DFT results

gaseous NiHF, name: fluorohydridonickel | ωB97X-D3(BJ) | Ni–H distance 1.522 Å | Ni–F distance 1.755 Å | F-Ni-H bond angle 154 deg
gaseous NiHI | PBE0-D3(BJ) | d(Ni-H), centre to ligand 1.508 Å | d(Ni-I), centre to ligand 2.420 Å | IAO charge on the central Ni 0.92 e | atoms-in-molecules (AIM) charge of the central Ni atom 0.75 e
gas-phase reaction Ni(allyl)Cp + BH3 → NiHCp + BH2CH2CHCH2 | ωB97X-D3(BJ) | newly formed Ni–H bond distance in product 1 1.54 Å | Mayer bond order between the newly bonded Ni and H atoms in the first product 0.97 | Hirshfeld atomic charge of nickel in product 1 0.21 e | new B–C bond length in the second product 1.57 Å | Mayer bond order of the second product's new boron–carbon bond 1.07 | Hirshfeld charge on B in the second product 0.10 e